Na4Mg4Sb3P (Cm) was studied in HSE03 (remark: doubtful: it includes the strain energy of another functional's geometry), where its mixing enthalpy with respect to P63mc NaMgP and P63mc NaMgSb equals 21.45 meV per atom.